Calculated properties

## SiC (polytype 4H, P63mc) with 7.6×10²⁰ cm⁻³ of Tl impurities at 1.56% occupancy of the C sublattice, neutral dopant in a periodic supercell, hexagonal site with 4 Si neighbors, undoped r2SCAN lattice parameters, 3m site symmetry, without SOC
TASK on r2SCAN geometries results
remark: not checked against measurements; another form is close in energy, and other methods may prefer it
v_VB/v_VB,0 after unfolding, at the one-hole-per-dopant energy: 0.93
spectral weight retained by the unfolded valence band at the level one hole per dopant would reach: 83 %
Tl orbital weight in the valence band at E_F for one hole per dopant: 0.4 %
undoped valence-band weight on the to-be-substituted atom at E_F for a hole density equal to the dopant density: 1.2 %